Computed values

1. PdZr$_8$ [I4/mmm, #139]: r2SCAN N(E) within ~0.2 eV of E$_F$ 1.383 states/eV per atom, Voigt–Reuss–Hill shear modulus 18.78 GPa, Young's modulus (Voigt–Reuss–Hill average) 53.00 GPa, elastic stiffness constant C$_{11}$ 108.8 GPa, elastic stiffness constant C$_{12}$ 102.0 GPa, elastic stiffness constant C$_{13}$ 85.28 GPa
2. AgLa$_5$ [P4/mmm, #123], (110)-plane biaxial strain: +3%, cell clamped out of plane: MS-B86bl N(E) within ~0.2 eV of E$_F$ 1.634 states/eV per atom, E(ε) − E(0) 9.018 meV per atom, mean in-plane normal stress in the tension-positive convention 1.482 GPa
3. CaIr2C2 [Fddd]: PBEsol N(E) within ~0.2 eV of E$_F$ 0.416 states/eV per atom
4. SrPbP [P4/nmm], at 3 GPa: PBEsol+D3(BJ) N(E) within ~0.2 eV of E$_F$ 0.253 states/eV per atom